Calculated properties

Within r²SCAN+U shifted to the HSE06 gap, CaNiF<sub>5</sub> (C2/c) is found to have a photon energy hν at the 1 per micron onset of direct absorption of 3.65 eV, a calculated blueshift of the absorption onset from the bandgap of 0.20 eV, a photon energy hν at the 10 per micron onset of direct absorption of 4.98 eV, a direct absorption coefficient at 589 nm of 0.00 per μm and a limiting efficiency of a 0.5-micrometre-thick solar cell based on the direct absorption spectrum of 0.6 %.